compound	space group	case	theory	remark	result
FeSb2Sc6	#189	(0001) plane strained biaxially by -1%	PET-OMAD-S (machine-learned potential)	-	strain energy per atom 1.643 meV per atom; mean biaxial stress (tension positive) -1.255 GPa
CaO6SrTi2	#65	(001) plane strained biaxially by +1%	rigid-ion Morse (force field)	-	strain energy per atom 1.801 meV per atom; mean biaxial stress (tension positive) 2.469 GPa
NiCu	P-6m2	-1% biaxial strain in the (0001) plane	PET-OMat-S (machine-learned potential)	-	strain energy per atom 2.671 meV per atom; mean biaxial stress (tension positive) -3.929 GPa
C2MoZr	#123	(001) plane strained biaxially by -1.5%	r²SCAN	doubtful	strain energy per atom 11.55 meV per atom
Al3As5Ga3N	#6	+2.4% uniaxial deformation along [001], cell otherwise fixed	PET-MAD-S 1.6 (machine-learned potential)	-	strain energy per atom 5.376 meV per atom; uniaxial stress (+ tensile, − compressive) 3.509 GPa
Cd7Si	#123	+1% strain applied along the [001] axis	GGA-PBEsol	doubtful: the k-mesh, or the interpolation on it, may be too coarse	strain energy per atom 0.301 meV per atom
O6Pb2SnTi	#160	(0001) in-plane biaxial strain of +2%, no out-of-plane cell relaxation	PET-OMAD-S (machine-learned potential)	-	strain energy per atom 10.52 meV per atom; mean biaxial stress (tension positive) 6.175 GPa
CdMgS2	#156	-3% uniaxial deformation along [11-20], cell otherwise fixed	CHGNet 0.3.0 (machine-learned potential)	-	strain energy per atom 4.200 meV per atom; uniaxial stress (+ tensile, − compressive) -1.892 GPa
Na2O5Si2	#123	(100) plane strained biaxially by -0.5%	GGA-PBE	-	strain energy per atom -0.035 meV per atom; mean biaxial stress (tension positive) 0.096 GPa
RhCo6Ni5	P3m1	+0.8% uniaxial strain along [0001]	MACE-MPA-0 (machine-learned potential)	-	strain energy per atom 0.704 meV per atom; uniaxial stress (+ tensile, − compressive) 2.480 GPa
O2Si	#33	+3% uniaxial deformation along [001], cell otherwise fixed	non-SCC DFTB (tight binding)	-	strain energy per atom 2.840 meV per atom; uniaxial stress (+ tensile, − compressive) 2.211 GPa
BaO3Re	#221	(111) plane strained biaxially by +1%	MACE-MPA-0 (machine-learned potential)	-	strain energy per atom 1.845 meV per atom; mean biaxial stress (tension positive) 2.194 GPa
Ga2In2PSb3	#160	+4.5% strain applied along the [11-20] axis	r2SCAN+D4	doubtful	strain energy per atom 12.27 meV per atom
GeSi3	P2/m	+2.4% biaxial strain in the (001) plane, other dimensions held	Tersoff (force field)	-	strain energy per atom 15.65 meV per atom; mean biaxial stress (tension positive) 4.806 GPa
GeO6Pb2Zr	#38	(100) plane strained biaxially by -2.4%	GGA-PBE	-	strain energy per atom 4.897 meV per atom; mean biaxial stress (tension positive) -2.476 GPa
IrPtSi4Ti2	#6	+1.5% [010]/[100] shear strain	MACE-MPA-0 (machine-learned potential)	-	strain energy per atom 0.374 meV per atom; shear stress component 0.570 GPa
GaInN2	#156	(0001) plane strained biaxially by -2.4%	GGA-PBEsol	-	strain energy per atom 15.39 meV per atom; mean biaxial stress (tension positive) -7.807 GPa
AlGa3In2N6	#8	(100) plane strained biaxially by -1.5%	MACE-MPA-0 (machine-learned potential)	-	strain energy per atom 6.341 meV per atom; mean biaxial stress (tension positive) -5.428 GPa
wurtzite BN	-	+1% strain applied along the [11-20] axis	PET-OMAD-S (machine-learned potential)	-	strain energy per atom 1.552 meV per atom; uniaxial stress (+ tensile, − compressive) 8.372 GPa
CdZnO2	Pmc21	+2% uniaxial strain along [001]	GGA-PBE	-	strain energy per atom 1.714 meV per atom; uniaxial stress (+ tensile, − compressive) 2.048 GPa
B2Ba2CaO6	#12	(001) plane strained biaxially by -1%	PET-OMAD-S (machine-learned potential)	-	strain energy per atom 1.737 meV per atom; mean biaxial stress (tension positive) -2.065 GPa
C4NbTa2W	#160	+1.5% [1-100]/[11-20] shear strain	PET-MAD-S 1.6 (machine-learned potential)	-	strain energy per atom 1.011 meV per atom; shear stress component 2.094 GPa
AlCoNi	#216	(001) in-plane biaxial strain of -2.25%, no out-of-plane cell relaxation	EAM (force field)	-	strain energy per atom 19.35 meV per atom; mean biaxial stress (tension positive) -10.53 GPa
SnGe2Se3	Cm	+1.5% shear strain between [001] and [010]	GGA-PBE	-	strain energy per atom 0.202 meV per atom; shear stress component 0.167 GPa